Within HSE06 hybrid DFT, NiPd3O4 (space group #58) (temperature: 300) is found to have a fraction of the scattering of heat-carrying phonons arising from four-phonon (4ph) processes in an HSE06 Boltzmann transport calculation at 300 K of 11.4 %, a phonon mean free path at 50% cumulative lattice thermal conductivity at 300 K (BTE, HSE06) of 212.2 nm and a HSE06 isotope effect P = κ_pure/κ_nat − 1 on the lattice thermal conductivity at 300 K of 8.9 %.